crystal, system, theory, remark, result
bromine at the [11̄0] tilt Σ3 (111) symmetric coincidence-site-lattice grain boundary in BCC Mo, one solute per 0.69 nm² of boundary area, RPBE, the same calculation in r2SCAN missed its lab check, segregation energy at the preferred site with respect to the substitutional position in bulk Mo (negative = exothermic) -1.16 eV
Sb at the coincidence-site interface joining Mo(110) to TiN(001), "substituting for Mo 1.0 Å from the interface plane, one solute atom per 0.84 nm², matched at 12:10 surface cells, rotated by 26.2°, TiN strained by -1.9% and -4.1%", DFT (r2SCAN), "not checked against measurements; an idealized interface, with no sites tried inside the TiN", "dopant or impurity segregation energy, bulk Mo substitutional site as zero (negative if trapped) -0.30 eV"